Computed values

r2SCAN run on AlCu2Zr2 (space group No. 65) finished: mean Bader basin volume V_Bader of Zr = 15.8 Å³, mean Bader basin volume V_Bader of Cu = 17.4 Å³, mean Bader basin volume V_Bader of Al = 18.0 Å³
r2SCAN run on calcium gallate (space group No. 40) finished: mean Bader basin volume V_Bader of Ca = 13.2 Å³, mean Bader basin volume V_Bader of Ga = 9.0 Å³, mean Bader basin volume V_Bader of O = 16.1 Å³
r2SCAN+rVV10 run on PuCaNa2Se4 (space group No. 10) finished: formation energy per atom = -1.73 eV per atom
r2SCAN run on Ni12ZnGa3 (space group P4/mmm) finished: average Bader charge of Ni = -0.14 e, average Bader charge of Zn = 0.32 e, average Bader charge of Ga = 0.46 e
r2SCAN+rVV10 run on AuBa2P (space group No. 225) finished: computed direct gap Eg,dir with spin-orbit coupling included = 1.05 eV
r2SCAN+U run on CaMg6NiO8 (space group P4/mmm) finished: rate of change of the band gap with pressure = 6.9 meV/GPa, computed ∂Eg/∂(ln V) = -1.10 eV, logarithmic derivative of the magnetic moment with respect to volume = 0.05, B = 159 GPa
r2SCAN run on La2Pd4CuSn3 (space group P-4m2) finished: formation energy per atom = -0.76 eV per atom
HSE06 run on MoNa6As4 (space group No. 186) finished: computed smallest direct gap = 1.36 eV, bandgap calculated with spin–orbit coupling (SOC) = 1.29 eV
r2SCAN run on Sr2PdZn2 (space group C2/m) finished: average Bader charge of Sr = 1.28 e, average Bader charge of Pd = -1.27 e, average Bader charge of Zn = -0.64 e
r2SCAN run on AmTeO5 (space group P-1) finished: mean Bader basin volume V_Bader of Am = 15.7 Å³, mean Bader basin volume V_Bader of Te = 8.5 Å³, mean Bader basin volume V_Bader of O = 14.4 Å³
r2SCAN run on SnIrPa (space group No. 216) finished: E_above_hull = 0.0 meV/atom, E_coh = 6.35 eV per atom, density = 12.55 g cm⁻³, spin-orbit-corrected formation energy per atom = -0.803 eV per atom
r2SCAN shifted to the HSE06 gap run on PbLuF5 (space group C2/c) finished: zero-frequency electronic refractive index = 1.72, optical dielectric constant = 2.96, refractive index at 589 nm = 1.74, Δn(λ → ∞) = 0.016, birefringence value (Δn) at λ = 589 nm = 0.016, constringence = 54